First-principles data

At the r2SCAN level, SrGa3 (space group P63/mmc) shows a reflectance (450 nm) of 56 %, a reflectance (550 nm) of 63 %, a reflectance (633 nm) of 58 % and a reflectance (650 nm) of 57 %. According to r2SCAN+rVV10, LaSnOSe$_{2}$ (space group P4/nmm) has an electrons per atom (filled shells, Sn 5p) of 1.5, a band centre from the Fermi level (filled shells, Sn 5p) of -3.22 eV, an electrons per atom (filled shells, O 2p) of 4.7, a band centre from the Fermi level (filled shells, O 2p) of -2.58 eV, an electrons per atom (filled shells, Se 4p) of 4.5 and a band centre from the Fermi level (filled shells, Se 4p) of -2.25 eV. At the r2SCAN level, Hf$_{4}$Ni$_{3}$P$_{8}$ (space group P$\bar{4}$m2) shows a plasma frequency of 4.02 eV, a rms Fermi velocity of 5.91 ×10⁵ m/s, a resistivity times mean free path of 19.4 ×10⁻¹⁶ Ω m², a lowest plasma frequency of 1.75 eV, a highest plasma frequency of 4.77 eV and a resistivity times mean free path along best axis of 14.1 ×10⁻¹⁶ Ω m². At the r2SCAN level, ZrSiS (space group P4/nmm) shows a reflectance (450 nm) of 42 %, a reflectance (550 nm) of 45 %, a reflectance (633 nm) of 44 % and a reflectance (650 nm) of 43 %. At the r2SCAN level, Y3NiIn3Si2 (space group P-62m) shows a resistivity times mean free path along worst axis of 28.9 ×10⁻¹⁶ Ω m². According to r2SCAN, Au$_{5}$Al$_{2}$Sn$_{2}$ (space group P$\bar{1}$) has a states at the Fermi level per eV per atom of its element (Au 5d) of 0.086, a states at the Fermi level per eV per atom of its element (Al 3p) of 0.34, a states at the Fermi level per eV per atom of its element (Sn 5s) of 0.080 and a states at the Fermi level per eV per atom of its element (Sn 5p) of 0.53. At the r2SCAN level, Mg5Pd2Sn4 (space group Pbam) shows a formation energy of -0.34 eV/atom. At the r2SCAN level, NaSrCrH$_{6}$ (space group F$\bar{4}$3m) shows a nearest neighbours (Cr–H) of 1.71 Å, a nearest neighbours (Na–H) of 2.65 Å and a nearest neighbours (Sr–H) of 2.65 Å. At the r2SCAN level, La$_{2}$TaON$_{3}$ (space group Immm) shows an energy above hull of 88 meV/atom, a cohesive energy of 6.74 eV/atom, a density of 8.25 g/cm³ and a formation energy with spin-orbit coupling of -2.023 eV/atom. According to r2SCAN, V$_{4}$WMo$_{5}$ (space group P4/mmm) has a plasma frequency of 6.99 eV, a rms Fermi velocity of 7.21 ×10⁵ m/s, a resistivity times mean free path of 7.82 ×10⁻¹⁶ Ω m², a lowest plasma frequency of 6.42 eV, a highest plasma frequency of 7.26 eV and a resistivity times mean free path along best axis of 7.22 ×10⁻¹⁶ Ω m². At the r2SCAN+rVV10 level, RbGdS$_{2}$ (space group R$\bar{3}$m) shows a band centre from the valence band top (filled shells, S 3p) of -1.33 eV. At the r2SCAN+U level, Na2Ni2FeO6 (space group C2/m) shows an electron density of states mass of 13 m_e, an effective density of conduction states at 300 K of 1.2e+21 per cm³, a distance to the next conduction band of its spin of 0.05 eV, a hole mass of 12 m_e, a hole density of states mass of 12 m_e and an effective density of valence states at 300 K of 1.1e+21 per cm³.